DFT results

1. amorphous-phase InGaZnO₄, O atom (bonded to 1 In, 1 Ga and 1 Zn; 3.90 Å from the defect) at interstitial H (charge +1; as a hydroxyl; nearest metals Ga at 2.3 Å, In at 2.7 Å, In at 2.8 Å, Ga at 2.8 Å and In at 3.0 Å): HSE06 on r2SCAN geometries (remark: such values missed their lab check; a learned potential made the glass) ¹⁷O quadrupolar coupling constant C_Q 4.70 MHz